Simulation summary

Formula & Case & Functional & Remark & Result \\
\hline
α-cristobalite SiO$_{2}$(101) with a single-silanol density of 4.9 × 10^14 cm⁻² & etch step (*O)3SiF + HF(g) + H2O(g) → (*O)2SiF2 + *OH + H2O(g) (HF breaking the Si-O back bond, with H2O as the proton's relay), lateral cell area of 1.63 nm² & ωB97M-V//r2SCAN+rVV10 with a CCSD(T) cluster correction & not checked against measurements & E$_{coads}$ of both molecules before reaction (negative if bound) -1.15 eV; overall reaction energy, separated reactants to separated products 0.19 eV; energy of the adsorbed products relative to the separated reactants, before desorption -0.31 eV \\
β-Si3N4(0001) with 6.0 NH2 and 6.0 NH per nm² & reaction N-MoF5* + NH3 + NH3 → N-MoF4(NH2)* + NH3·HF (co-reactant's ligand exchange; following N-H* + MoF6 → N-MoF5* + HF; the grafted Mo is bonded to one N of the surface; one surface proton has also moved), 1.50 nm² cell & r2SCAN+rVV10 & not checked against measurements & pre-reaction co-adsorption energy of both molecules, negative for binding -0.99 eV; E(adsorbed products) − E(separated reactants), before desorption -0.43 eV \\
Si(100)-(2×1), with one H on each dimer atom & etch step (*Si)2(*SiH)SiH + HF(g) + H2O(g) → (*Si)2SiHF + *SiH2 + H2O(g) (HF breaking the Si-Si dimer bond, with H2O as the proton's relay), 1.18 nm² cell & r2SCAN+rVV10 & not checked against measurements & E$_{coads}$ of both molecules before reaction (negative if bound) -0.72 eV; overall reaction energy, separated reactants to separated products -1.25 eV; energy of the adsorbed products relative to the separated reactants, before desorption -1.51 eV; energy to desorb the gaseous product 0.25 eV \\
Si$_{0.5}$Ge$_{0.5}$(100)-(2×1), with one H on each dimer atom & etch step (*Ge)2Ge(OH)2 + H2O(g) + H2O(g) → (*Ge)Ge(OH)3 + *GeH + H2O(g) (H2O breaking the Ge-Ge back bond, with a second H2O as the proton's relay; once the site has reacted with 1 H2O), lateral cell area of 1.22 nm² & RPBE//r2SCAN+rVV10 & not checked against measurements; one random arrangement of the alloy & E$_{coads}$ of both molecules before reaction (negative if bound) -0.41 eV; overall reaction energy, separated reactants to separated products 0.64 eV; ΔE$_{rxn}$ (separated reactants → separated products, most favourable site found) 0.61 eV; energy of the adsorbed products relative to the separated reactants, before desorption 0.61 eV; energy to desorb the gaseous product 0.04 eV \\